Calculated properties

r2SCAN+rVV10 predicts that melt-quenched amorphous SiO0.96N0.69 (remark: a learned potential made the glass; the cells have voids; this method failed its lab check; its conductivities tend to be low) has an Allen–Feldman thermal conductivity κAF at T = 100 K of 0.429 W/mK, an Allen–Feldman thermal conductivity κAF at T = 150 K of 0.650 W/mK, an Allen–Feldman thermal conductivity κAF at T = 200 K of 0.813 W/mK, an Allen–Feldman thermal conductivity κAF at T = 250 K of 0.935 W/mK, an Allen–Feldman thermal conductivity κAF at T = 400 K of 1.16 W/mK and an Allen–Feldman thermal conductivity κAF at T = 500 K of 1.24 W/mK.
r2SCAN+rVV10 gives amorphous Si66Al34 oxynitride with 60% N (remark: a learned potential made the glass; this method failed its lab check; its conductivities tend to be low) an Allen–Feldman thermal conductivity κAF at T = 100 K of 0.493 W/mK, an Allen–Feldman thermal conductivity κAF at T = 150 K of 0.789 W/mK, an Allen–Feldman thermal conductivity κAF at T = 200 K of 1.02 W/mK, an Allen–Feldman thermal conductivity κAF at T = 250 K of 1.19 W/mK, an Allen–Feldman thermal conductivity κAF at T = 400 K of 1.48 W/mK and an Allen–Feldman thermal conductivity κAF at T = 500 K of 1.59 W/mK.
r2SCAN+rVV10 gives melt-quenched amorphous Ag5Se95 (at.%) (remark: a learned potential made the glass; this method failed its lab check; its conductivities tend to be low) an Allen–Feldman thermal conductivity κAF at T = 600 K of 0.147 W/mK.
r2SCAN+rVV10 predicts that amorphous Hf52Sr19Si18Zr11 oxide (remark: a learned potential made the glass; this method failed its lab check; its conductivities tend to be low) has an Allen–Feldman thermal conductivity κAF at T = 600 K of 0.771 W/mK.
r2SCAN+rVV10 predicts that melt-quenched amorphous Si19Sb43Te10Se28 (at.%) (remark: a learned potential made the glass; this method failed its lab check; its conductivities tend to be low) has an Allen–Feldman thermal conductivity κAF at T = 100 K of 0.125 W/mK, an Allen–Feldman thermal conductivity κAF at T = 150 K of 0.130 W/mK, an Allen–Feldman thermal conductivity κAF at T = 200 K of 0.133 W/mK, an Allen–Feldman thermal conductivity κAF at T = 250 K of 0.134 W/mK, an Allen–Feldman thermal conductivity κAF at T = 400 K of 0.136 W/mK and an Allen–Feldman thermal conductivity κAF at T = 500 K of 0.136 W/mK.
r2SCAN+rVV10 predicts that amorphous Si20In12Te68 (remark: a learned potential made the glass; this method failed its lab check; its conductivities tend to be low) has an Allen–Feldman thermal conductivity κAF at T = 100 K of 0.107 W/mK, an Allen–Feldman thermal conductivity κAF at T = 150 K of 0.111 W/mK, an Allen–Feldman thermal conductivity κAF at T = 200 K of 0.113 W/mK, an Allen–Feldman thermal conductivity κAF at T = 250 K of 0.114 W/mK, an Allen–Feldman thermal conductivity κAF at T = 400 K of 0.115 W/mK and an Allen–Feldman thermal conductivity κAF at T = 500 K of 0.115 W/mK.
r2SCAN+rVV10 predicts that amorphous Ge40Sb29Se31 (remark: a learned potential made the glass; this method failed its lab check; its conductivities tend to be low) has an Allen–Feldman thermal conductivity κAF at T = 600 K of 0.186 W/mK.
r2SCAN+rVV10 predicts that melt-quenched amorphous Si58C42 (2.481 g/cc) (remark: a learned potential made the glass; this method failed its lab check; its conductivities tend to be low) has an Allen–Feldman thermal conductivity κAF at T = 100 K of 0.446 W/mK, an Allen–Feldman thermal conductivity κAF at T = 150 K of 0.677 W/mK, an Allen–Feldman thermal conductivity κAF at T = 200 K of 0.831 W/mK, an Allen–Feldman thermal conductivity κAF at T = 250 K of 0.932 W/mK, an Allen–Feldman thermal conductivity κAF at T = 400 K of 1.08 W/mK and an Allen–Feldman thermal conductivity κAF at T = 500 K of 1.12 W/mK.
r2SCAN+rVV10 predicts that melt-quenched amorphous Al2O3–TiO2 (65.3 mol% Al2O3, 34.7 mol% TiO2) (remark: a learned potential made the glass; this method failed its lab check; its conductivities tend to be low) has an Allen–Feldman thermal conductivity κAF at T = 600 K of 1.79 W/mK.
r2SCAN+rVV10 predicts that melt-quenched amorphous C56B35H9 (2.450 g/cc) (remark: a learned potential made the glass; this method failed its lab check; its conductivities tend to be low) has an Allen–Feldman thermal conductivity κAF at T = 100 K of 0.438 W/mK, an Allen–Feldman thermal conductivity κAF at T = 150 K of 0.805 W/mK, an Allen–Feldman thermal conductivity κAF at T = 200 K of 1.16 W/mK, an Allen–Feldman thermal conductivity κAF at T = 250 K of 1.48 W/mK, an Allen–Feldman thermal conductivity κAF at T = 400 K of 2.11 W/mK and an Allen–Feldman thermal conductivity κAF at T = 500 K of 2.35 W/mK.
r2SCAN+rVV10 predicts that amorphous C76Si13H11 at 2.265 g/cm³ (remark: a learned potential made the glass; this method failed its lab check; its conductivities tend to be low) has an Allen–Feldman thermal conductivity κAF at T = 600 K of 1.55 W/mK.
r2SCAN+rVV10 predicts that melt-quenched amorphous La0.5Lu0.5O1.23N0.18 (remark: a learned potential made the glass; this method failed its lab check; its conductivities tend to be low) has an Allen–Feldman thermal conductivity κAF at T = 100 K of 0.424 W/mK, an Allen–Feldman thermal conductivity κAF at T = 150 K of 0.544 W/mK, an Allen–Feldman thermal conductivity κAF at T = 200 K of 0.623 W/mK, an Allen–Feldman thermal conductivity κAF at T = 250 K of 0.674 W/mK, an Allen–Feldman thermal conductivity κAF at T = 400 K of 0.748 W/mK and an Allen–Feldman thermal conductivity κAF at T = 500 K of 0.769 W/mK.
r2SCAN+rVV10 gives melt-quenched amorphous C49H40B11 (1.410 g/cc) (remark: a learned potential made the glass; this method failed its lab check; its conductivities tend to be low) an Allen–Feldman thermal conductivity κAF at T = 600 K of 0.939 W/mK.
r2SCAN+rVV10 gives melt-quenched amorphous In8Te20Se72 (at.%) (remark: a learned potential made the glass; this method failed its lab check; its conductivities tend to be low) an Allen–Feldman thermal conductivity κAF at T = 600 K of 0.140 W/mK.
r2SCAN+rVV10 gives melt-quenched amorphous (Al2O3)0.476(B2O3)0.429(ZrO2)0.095 (remark: a learned potential made the glass; this method failed its lab check; its conductivities tend to be low) an Allen–Feldman thermal conductivity κAF at T = 100 K of 0.419 W/mK, an Allen–Feldman thermal conductivity κAF at T = 150 K of 0.613 W/mK, an Allen–Feldman thermal conductivity κAF at T = 200 K of 0.756 W/mK, an Allen–Feldman thermal conductivity κAF at T = 250 K of 0.861 W/mK, an Allen–Feldman thermal conductivity κAF at T = 400 K of 1.04 W/mK and an Allen–Feldman thermal conductivity κAF at T = 500 K of 1.11 W/mK.
r2SCAN+rVV10 gives melt-quenched amorphous Al0.8Hf0.2O0.64N0.64 (remark: a learned potential made the glass; this method failed its lab check; its conductivities tend to be low) an Allen–Feldman thermal conductivity κAF at T = 100 K of 0.379 W/mK, an Allen–Feldman thermal conductivity κAF at T = 150 K of 0.611 W/mK, an Allen–Feldman thermal conductivity κAF at T = 200 K of 0.798 W/mK, an Allen–Feldman thermal conductivity κAF at T = 250 K of 0.940 W/mK, an Allen–Feldman thermal conductivity κAF at T = 400 K of 1.18 W/mK and an Allen–Feldman thermal conductivity κAF at T = 500 K of 1.26 W/mK.
r2SCAN+rVV10 predicts that amorphous Si86Mg14 oxide (remark: a learned potential made the glass; this method failed its lab check; its conductivities tend to be low) has an Allen–Feldman thermal conductivity κAF at T = 600 K of 1.12 W/mK.
r2SCAN+rVV10 gives melt-quenched amorphous Ge10As5Te85 (at.%) (remark: a learned potential made the glass; this method failed its lab check; its conductivities tend to be low) an Allen–Feldman thermal conductivity κAF at T = 600 K of 0.126 W/mK.
r2SCAN+rVV10 predicts that melt-quenched amorphous Ag11Sb33Te17S39 (at.%) (remark: a learned potential made the glass; this method failed its lab check; its conductivities tend to be low) has an Allen–Feldman thermal conductivity κAF at T = 100 K of 0.150 W/mK, an Allen–Feldman thermal conductivity κAF at T = 150 K of 0.162 W/mK, an Allen–Feldman thermal conductivity κAF at T = 200 K of 0.168 W/mK, an Allen–Feldman thermal conductivity κAF at T = 250 K of 0.171 W/mK, an Allen–Feldman thermal conductivity κAF at T = 400 K of 0.175 W/mK and an Allen–Feldman thermal conductivity κAF at T = 500 K of 0.175 W/mK.
r2SCAN+rVV10 predicts that an amorphous solid of 57.5% CaO, 27.7% Al2O3, 7.9% SiO2, 6.9% MgO by moles (remark: a learned potential made the glass; this method failed its lab check; its conductivities tend to be low) has an Allen–Feldman thermal conductivity κAF at T = 600 K of 1.19 W/mK.
r2SCAN+rVV10 predicts that amorphous Al88Ti12 oxide (remark: a learned potential made the glass; this method failed its lab check; its conductivities tend to be low) has an Allen–Feldman thermal conductivity κAF at T = 100 K of 0.567 W/mK, an Allen–Feldman thermal conductivity κAF at T = 150 K of 0.911 W/mK, an Allen–Feldman thermal conductivity κAF at T = 200 K of 1.18 W/mK, an Allen–Feldman thermal conductivity κAF at T = 250 K of 1.38 W/mK, an Allen–Feldman thermal conductivity κAF at T = 400 K of 1.71 W/mK and an Allen–Feldman thermal conductivity κAF at T = 500 K of 1.82 W/mK.
r2SCAN+rVV10 predicts that melt-quenched amorphous Hf0.51Al0.49O0.95N0.54 (remark: a learned potential made the glass; this method failed its lab check; its conductivities tend to be low) has an Allen–Feldman thermal conductivity κAF at T = 100 K of 0.357 W/mK, an Allen–Feldman thermal conductivity κAF at T = 150 K of 0.521 W/mK, an Allen–Feldman thermal conductivity κAF at T = 200 K of 0.656 W/mK, an Allen–Feldman thermal conductivity κAF at T = 250 K of 0.760 W/mK, an Allen–Feldman thermal conductivity κAF at T = 400 K of 0.939 W/mK and an Allen–Feldman thermal conductivity κAF at T = 500 K of 0.998 W/mK.
r2SCAN+rVV10 predicts that melt-quenched amorphous Hf0.67Y0.19Zr0.14O0.82N0.72 (remark: a learned potential made the glass; this method failed its lab check; its conductivities tend to be low) has an Allen–Feldman thermal conductivity κAF at T = 100 K of 0.417 W/mK, an Allen–Feldman thermal conductivity κAF at T = 150 K of 0.563 W/mK, an Allen–Feldman thermal conductivity κAF at T = 200 K of 0.673 W/mK, an Allen–Feldman thermal conductivity κAF at T = 250 K of 0.753 W/mK, an Allen–Feldman thermal conductivity κAF at T = 400 K of 0.880 W/mK and an Allen–Feldman thermal conductivity κAF at T = 500 K of 0.919 W/mK.
r2SCAN+rVV10 predicts that melt-quenched amorphous Ge11As14Te27Se48 (at.%) (remark: a learned potential made the glass; this method failed its lab check; its conductivities tend to be low) has an Allen–Feldman thermal conductivity κAF at T = 600 K of 0.126 W/mK.